Calculated properties

ZrPdGa intermetallic in P63/mmc; DFT (r2SCAN); real part of the relative permittivity at 633 nm: 2.2; Im(ε) at 633 nm: 18
Co2ZnC in R-3m; DFT (r2SCAN); reflection dip wavelength λ_dip: 410 nm; R at the reflectance dip: 42 %
sodium cerium magnesium sulfide (Na2CeMgS4) in P2/m; DFT (r2SCAN); volume: 21.8 Å³ per atom
RhPd2PtSn2 intermetallic in Pmc21; DFT (r2SCAN); number of electrons in occupied 5s states per Sn atom: 1.3; centre of gravity of the occupied Sn 5s states with respect to the Fermi energy: -8.45 eV; number of electrons in occupied 5p states per Sn atom: 2.6; centre of gravity of the occupied Sn 5p states with respect to the Fermi energy: -4.30 eV
lanthanum ruthenium iridium phosphide (La2RuIr3P4) in P-4m2; DFT (r2SCAN); magnitude of e²qQ/h at the Ru site: 54.1 MHz; highest Ru NQR frequency: 16.2 MHz
Ag9Al2Sn intermetallic in P4/mmm; DFT (r2SCAN); reflection dip wavelength λ_dip: 420 nm; R at the reflectance dip: 56 %
CrB-type YSi in Cmcm; DFT (r2SCAN); ρλ along the worst axis: 57.3 ×10⁻¹⁶ Ω m²
silver cobalt fluoride (AgCoF3) in P-1; r²SCAN+U; C11: 94.2 GPa; C12: 69.4 GPa; C13: 68.0 GPa; C22: 98.0 GPa; C23: 69.7 GPa; C33: 95.3 GPa
C22H18O8Zn in C2; r²SCAN+rVV10; electron effective mass along b: 1.5 m_0; electron m* at 21° relative to [10−1]: 18 m_0
BiCmO3 in C2/m; DFT (r2SCAN); per-atom curium 5f orbital population (occupied states): 7.1; ε_5f − E_VBM (Cm, occupied states): -0.94 eV; number of electrons in occupied 2p states per O atom: 4.9; O 2p-band center vs. VBM (occupied states): -2.84 eV
scandium telluride (ScTe2) in Cmcm; r²SCAN+rVV10; average Bader volume of Sc: 11.9 Å³; average Bader volume of Te: 38.6 Å³
hafnium telluride (HfTe5) in Cmcm; r²SCAN+rVV10; C44: 1.8 GPa; C55: 35.8 GPa; C66: 6.4 GPa